Simulation summary

| Crystal | Space group | System | Theory | Remark | Result |
|---|---|---|---|---|---|
| Li4OS | P-43m | - | PBEsol | - | hole mass (harmonic mean over directions) 1.648 m_e |
| TaSbO5 | I4mm | - | MACE-MPA-0+D3(BJ) (machine-learned potential) | - | lowest optical phonon at the zone centre (negative if imaginary) -158.4 cm⁻¹ |
| ordered Ga0.5Al0.5As | P3m1 | -0.8% biaxial strain parallel to (0001) | PBEsol | - | energy relative to the unstrained cell 1.556 meV/atom; mean in-plane stress, positive in tension -1.337 GPa |
| high-temperature clinopyroxene LiCrSi2O6 | - | - | PBE+U | - | net magnetic moment 0.30 μB/atom |
| ordered Ta0.25Nb0.75N | P-6m2 | uniaxial strain ∥ [11-20]: +1.6% | PET-MAD-S 1.6 (machine-learned potential) | - | volume 10.8 Å³/atom |
| ordered CdIn0.5Al1.5O4 | Cm | +4.5% biaxial strain parallel to (001) | PBE | - | hole mass (harmonic mean over directions) 2.078 m_e |
| BiVTe4 | P-6m2 | on the lattice of BiTaTe4 | r2SCAN | - | density of states within about 0.2 eV of the Fermi level 0.482 states/eV per atom; spin polarisation near the Fermi level 25.84 %; largest spin moment on one atom 1.381 μB |
| Ta2WTiO8 | Pm | - | PBE | - | formation energy -2.51 eV/atom |
| WGe2 | I4/mmm | -0.5% biaxial strain parallel to (100) | PBE | - | density of states within about 0.2 eV of the Fermi level 0.287 states/eV per atom; mean Fermi velocity 4.585 10⁵ m/s; energy relative to the unstrained cell 0.879 meV/atom; mean in-plane stress, positive in tension -1.818 GPa |
| WMo3S8 | Pmm2 | - | vdW-DF-C09 | doubtful | mean electron effective mass 0.70 m_e |
| La2RuVO6 | P4/mmm | at 7.5 GPa | r2SCAN | doubtful | net magnetic moment 0.10 μB/atom |
| ordered PbZr0.5Ti0.5O3 | P4/mmm | constrained to the Ba2ZrTiO6 lattice | r2SCAN | - | calculated band gap 1.97 eV |